Sc2Al3Ge2 (space group C2/m)
functional: DFT-PBEsol
density of states within about 0.4 eV of the Fermi level: 0.312 states/eV per atom
shear modulus (Hill average): 65.03 GPa
Young's modulus (Hill average): 158.0 GPa
Poisson's ratio (Hill average): 0.215
longitudinal speed of sound in a polycrystal: 6.436 km/s
transverse speed of sound in a polycrystal: 3.879 km/s

Fe5Co7 (space group P3m1, No. 156), substitutional ruthenium on the iron site (site 5 of 5), doped with 6.67% ruthenium
functional: GAM
density of states within about 0.4 eV of the Fermi level: 1.121 states/eV per atom
spin polarisation near the Fermi level: -67.59 %
net spin moment of the cell: 72.37 μB
largest spin moment on one atom: 2.667 μB

Ti3IrCo2 (space group P4/mmm, No. 123), substitutional platinum on the cobalt site, on 1 of 8 sublattice sites
functional: DFT-HSE06
density of states within about 0.4 eV of the Fermi level: 0.387 states/eV per atom
spin polarisation near the Fermi level: 55.80 %
largest spin moment on one atom: 1.889 μB

IrCoNi4Al6 (space group I4mm, No. 107), neutral nickel-on-aluminum antisite defect (next to 6 Al, 2 Co, 2 Ir and 4 Ni), 24-atom supercell
functional: TM
density of states within about 0.4 eV of the Fermi level: 0.601 states/eV per atom

MgV2O4 (space group I41/amd, No. 141), substitutional gold on the magnesium site, on 1 of 4 sublattice sites
functional: OFR2
remark: not the ground state
density of states within about 0.4 eV of the Fermi level: 0.511 states/eV per atom
spin polarisation near the Fermi level: 96.44 %
net spin moment of the cell: 15 μB
largest spin moment on one atom: 1.764 μB

Ta6VC7 (space group R-3m)
functional: rVV10
density of states within about 0.4 eV of the Fermi level: 0.360 states/eV per atom

Ti10PdSb5 (space group C2), neutral Ti vacancy (6-fold site), 32-atom cell
functional: DFT-r2SCAN
density of states within about 0.4 eV of the Fermi level: 0.947 states/eV per atom

PtGe2 (space group Pnnm, No. 58), (110) facet, 8.5 Å slab
functional: DFT-PBEsol
density of states within about 0.4 eV of the Fermi level: 0.374 states/eV per atom

ScHfAl4 (space group F-43m, No. 216)
functional: BEEF-vdW
density of states within about 0.4 eV of the Fermi level: 0.409 states/eV per atom

La2Pd4AuSb3 (space group C222, No. 21)
functional: DFT-r2SCAN
density of states within about 0.4 eV of the Fermi level: 0.416 states/eV per atom

Ge3Bi2Te6 (space group Cm, No. 8), substitutional selenium on the tellurium site (site 4 of 6), on 1 of 18 sublattice sites
functional: r2SCAN+rVV10
density of states within about 0.4 eV of the Fermi level: 0.191 states/eV per atom

L12-ordered CrPt3, substitutional zinc on the platinum site, on 1 of 24 sublattice sites
functional: HISS
density of states within about 0.4 eV of the Fermi level: 0.441 states/eV per atom
spin polarisation near the Fermi level: 5.17 %
net spin moment of the cell: 30.83 μB
largest spin moment on one atom: 3.487 μB

SrZnSn2 (space group P21/m), Ga substituting for Zn, 25% Ga
functional: DFT-r2SCAN
density of states within about 0.4 eV of the Fermi level: 0.221 states/eV per atom

α-TiAu, substitutional rhenium on the gold site, on 1 of 16 sublattice sites
functional: WC
remark: doubtful: the average over energy may be far from the value at the Fermi level itself, and can even change the other way
density of states within about 0.4 eV of the Fermi level: 0.698 states/eV per atom

Nb4SnC2P (space group P-6m2, No. 187), substitutional bismuth on the tin site, on 1 of 4 sublattice sites
functional: optB88-vdW
density of states within about 0.4 eV of the Fermi level: 0.442 states/eV per atom

Nb2MoN3 (space group P-6m2), C substituting for N (site 2 of 3), 1 in 24
functional: HISS
remark: doubtful: the cell isn't fully relaxed
density of states within about 0.4 eV of the Fermi level: 0.282 states/eV per atom

Nb2VAu2 (space group I4/mmm, No. 139), neutral niobium-on-vanadium antisite defect, 25-atom supercell
functional: DFT-HSE06
density of states within about 0.4 eV of the Fermi level: 0.530 states/eV per atom

SrMnP (space group P4/nmm, No. 129), neutral strontium vacancy, 24-atom supercell
functional: DFT-PBEsol
density of states within about 0.4 eV of the Fermi level: 0.694 states/eV per atom
spin polarisation near the Fermi level: -23.24 %
net spin moment of the cell: 12.71 μB
largest spin moment on one atom: 1.543 μB

Ca3Pt7Al2 (space group C2/m)
functional: DFT-PBEsol
density of states within about 0.4 eV of the Fermi level: 0.439 states/eV per atom

Rh3S8 (space group R-3, No. 148), substitutional phosphorus on the sulfur site (4-fold site), on 1 of 24 sublattice sites
functional: DFT-HSE06
density of states within about 0.4 eV of the Fermi level: 0.230 states/eV per atom

La9ScSn2 (space group P4/mmm), neutral La vacancy (site 3 of 4), 24-atom cell
functional: r2SCAN+SOC
density of states within about 0.4 eV of the Fermi level: 1.285 states/eV per atom

Nb7Au (space group P4/mmm, No. 123), substitutional titanium on the niobium site (site 3 of 3), on 1 of 28 sublattice sites
functional: DFT-HSE06
density of states within about 0.4 eV of the Fermi level: 0.674 states/eV per atom

Ca3Cu (space group P4/mmm)
functional: r2SCAN+SOC
density of states within about 0.4 eV of the Fermi level: 0.875 states/eV per atom

AlB2-type TiB2 (space group P6/mmm)
functional: MS0
density of states within about 0.4 eV of the Fermi level: 0.139 states/eV per atom

Si2C (space group Cm, No. 8), substitutional nitrogen on the carbon site (site 3 of 4), doped with 8.33% nitrogen
functional: DFT (LDA)
density of states within about 0.4 eV of the Fermi level: 0.143 states/eV per atom

TaVCrC2 (space group R3m), Si substituting for C (next to 3 Ta and 3 V), 1 in 14
functional: DFT-r2SCAN
density of states within about 0.4 eV of the Fermi level: 0.606 states/eV per atom

2H-NbS2, substitutional rhenium on the niobium site, doped with 12.5% rhenium
functional: r2SCAN+D3(BJ)
remark: doubtful: the cells may differ in a second way, such as a distortion that only some of them made, so their differences needn't come from the stated change
density of states within about 0.4 eV of the Fermi level: 0.478 states/eV per atom

VTe2 (space group P-6m2, No. 187), substitutional antimony on the tellurium site (site 1 of 4), doped with 4.17% antimony
functional: MGGAC
density of states within about 0.4 eV of the Fermi level: 0.393 states/eV per atom
spin polarisation near the Fermi level: 67.02 %
net spin moment of the cell: 13.07 μB
largest spin moment on one atom: 1.550 μB

YPd5Te (space group P4/mmm), La substituting for Y, 1 in 4
functional: DFT-PBEsol
density of states within about 0.4 eV of the Fermi level: 0.366 states/eV per atom

ZrNbCN (space group P3m1), Hf substituting for Zr (site 3 of 3), 8.33% Hf
functional: DFT-HSE06
density of states within about 0.4 eV of the Fermi level: 0.191 states/eV per atom

Ag5Sn (space group R32, No. 155)
functional: DFT-r2SCAN
density of states within about 0.4 eV of the Fermi level: 0.269 states/eV per atom

AgF3 (space group Im-3, No. 204), neutral copper interstitial defect, 32-atom supercell
functional: DFT-HSE06
density of states within about 0.4 eV of the Fermi level: 0.141 states/eV per atom